[CCSD(T)//ωB97X-D3(BJ)] the gas-phase ion-pair formation e⁻ + InH2(NMe2) → InH2⁻ + NMe2⁺ (rearranged) + e⁻ (remark: not checked against measurements): thermochemical onset at 0 K = 7.13 eV
[B2GP-PLYP-D3(BJ)//ωB97X-D3(BJ)] gas-phase dissociative ionization e⁻ + Pt(OH)(dmap) → Pt(dmap)⁺ + OH + 2 e⁻, dmap: 1-dimethylamino-2-propoxo (remark: not checked against measurements): thermochemical onset at 0 K = 10.27 eV